Calculated properties

the ScRh3(100)/RbTmS2(10-11) interface was studied in r2SCAN+rVV10, where its shortest distance across equals 2.27 Å and its interface dipole equals 2.07 eV.
the TiGe2(111)/AlN(10-10) interface was studied in r2SCAN+rVV10, where its shortest distance across equals 1.96 Å and its interface dipole equals 0.92 eV.